Calculations on the (101) surface of SrNi2Ge2 (I4/mmm) (7.7 Å film) with r2SCAN+rVV10 yield a DOS within ~0.2 eV of E_F of 0.583 states/eV per atom.